Simulation summary

| Crystal | Symmetry | Case | Method | Remark | Calculated Eg [eV] |
|---|---|---|---|---|---|
| In₃Al₂P₃As₂ | R3m, No. 160 | at p = 4 GPa | DFT (PBEsol) | - | 0.79 |
| In₃AlP₂Sb₂ | Amm2, No. 38 | - | DFT (PBEsol) | doubtful: the gap is so narrow that the bands may be crossed or inverted | 0.03 |